Computed values

DD-PBE0 on HSE06 geometries run on wurtzite AlN [No. 186], lithium–scandium defect pair (Li_Al–Sc_Al), charge 0, spin 1, about Cs symmetry, nucleus: N with 2 Al at 1.83 Å, 1 Li at 1.96 Å and 1 Sc at 2.02 Å, 3.17 Å from the atom with the most spin finished: isotropic ¹⁴N hyperfine coupling a = 5.92 MHz, axial ¹⁴N hyperfine coupling b (A∥ = a + 2b) = 3.91 MHz, quadrupole coupling eQVzz/h of ¹⁴N = -1.43 MHz, net spin on the atom (in its Voronoi cell) = 0.178 electrons